DFT results

Compound	Symmetry	Case	Functional	Remark	Result
MgZrPdAg	F-43m	-	vdW-DF-cx	-	calculated band-gap energy 0.00 eV
MnMgRb2F6	#123	+1.5% isotropic strain within the (001) plane	DFT-r2SCAN	not the ground state	total magnetic moment per atom 0.50 μ_B/atom
AsAt3	#148	-	vdW-DF2	-	effective mass of electrons 0.41 m_0
MoBaS3	#221	-	rMS-RPBEl	-	heat of formation -0.98 eV atom⁻¹
CrTlIO6	#5	spin spiral, turn angle 120°	DFT-PBEsol	-	average distance from each atom to its closest neighbor 1.975 angstrom
Ga2Ru	#70	+0.5% isotropic strain within the (001) plane	B3PW91	-	calculated smallest direct gap 1.851 eV
AlCuNi2	#10	-	DFT-r2SCAN	-	average DOS within approximately ±0.2 eV of the Fermi level 0.672 states/eV per atom
Fe6TiGe4Si2	#191	uniaxial [1-100] strain of +3%	DFT-PBEsol	doubtful	total magnetic moment per atom 0.00 μ_B/atom
AlNiTa6	#200	-	DFT-r2SCAN	-	heat of formation -0.09 eV atom⁻¹
Mg2RuCu	P4/mmm	+1% biaxial strain in the (110) plane	r2SCAN-L	-	average DOS within approximately ±0.2 eV of the Fermi level 0.460 states/eV per atom; average electron speed at the Fermi level 4.440 10⁵ m/s; strain energy E_s 1.589 meV per atom; average of the two in-plane principal stresses (tension taken as positive) 1.729 GPa
CoPt2W	#63	-	DFT-HSE06	-	total magnetic moment per atom 0.71 μ_B/atom
ordered ZnS0.125Se0.875	#156	-	vdW-DF	doubtful: it includes the strain energy of another functional's geometry	heat of formation -0.70 eV atom⁻¹
AuBa2N	#63	+2% isotropic strain within the (001) plane	vdW-DF3-opt2	-	strain energy E_s 4.808 meV per atom; average of the two in-plane principal stresses (tension taken as positive) 1.437 GPa
VCu7	Fm-3m	-	MACE-MPA-0 (machine-learned potential)	without LO-TO splitting	highest Γ-point phonon frequency 248 cm^-1
Co3CuAg4	P4/mmm	-	DFT-r2SCAN	-	average DOS within approximately ±0.2 eV of the Fermi level 0.379 states/eV per atom; degree of spin polarisation around E_F -39.35 %; largest on-site spin moment 2.070 μB
CSi3	#115	-	DFT (LDA)	doubtful: it includes the strain energy of another functional's geometry	heat of formation 0.24 eV atom⁻¹